According to r2SCAN molecular dynamics, the recoil ejection of TiO from the surface of O-modified TiN(100) (N → 2 O, 8.4 per nm²), initially bare (kick along the outward normal to the group TiO as a whole with ligands that it shared with its neighbours, which has 1 Ti-N, 3 Ti-O and 2 O-Ti bonds to the surface and whose Ti lies 2.55 Å below the highest atom, 0.71 nm² cell at 0 K, one trajectory after a recoil of 12.57 eV) has a kinetic energy of the TiO along the normal (at 8.77 fs) of 11.14 eV, a kinetic energy of the TiO along the normal (at 18.26 fs) of 9.21 eV, a kinetic energy of the TiO along the normal (at 28.79 fs) of 6.67 eV, a kinetic energy of the TiO along the normal (at 41.56 fs) of 4.33 eV, a kinetic energy of the TiO along the normal (at 54.63 fs) of 2.85 eV and a kinetic energy of the TiO along the normal (at 74.28 fs) of 1.76 eV.